Q: What does GGA-PBE give for SnGe [F-43m]?
A: The bulk modulus K is 46 GPa.

As measured, TlI (Cmcm) has a bulk modulus of 17.1 GPa.
Task: estimate the rev-vdW-DF2 result for TlI [Fm-3m].
Answer: bulk modulus K 17 GPa

Task: estimate the PET-OMat-S (machine-learned potential) result for ordered AlP0.75As0.25 [Cm, no. 8].
Answer: bulk modulus K 79 GPa

Q: What does GGA-PBE give for B2NP [R3m]?
A: The bulk modulus K is 213 GPa.

Task: estimate the PET-OMat-S (machine-learned potential) result for HfZrNi2Si4 [Pm].
Answer: bulk modulus K 140 GPa

Task: estimate the SevenNet-l3i5 (machine-learned potential) result for VMn [Pm-3m].
Answer: bulk modulus K 234 GPa

Task: estimate the PET-OMat-S (machine-learned potential) result for ordered Sn1.5Ge0.5C [P3m1, no. 156].
Answer: bulk modulus K 74 GPa

Task: estimate the MACE-MPA-0 (machine-learned potential) result for SrTaZn4Sb4 [P2/m].
Answer: bulk modulus K 62 GPa

Task: estimate the GGA-PBEsol result for K2Sb2TiS6 [P-3].
Answer: bulk modulus K 35 GPa

Q: What does GGA-PBE give for cubic SrMoO3 [Pm-3m] (on the lattice of BaMoO3)?
A: The bulk modulus K is 145 GPa.

Task: estimate the MACE-MPA-0 (machine-learned potential) result for SnPbTi2O6 [P4mm, no. 99].
Answer: bulk modulus K 68 GPa

As measured, GeO2 (rutile type, P42/mnm) has a bulk modulus of 250 GPa.
Task: estimate the MACE-MPA-0 (machine-learned potential) result for alpha-cristobalite GeO2 [P41212].
Answer: bulk modulus K 18 GPa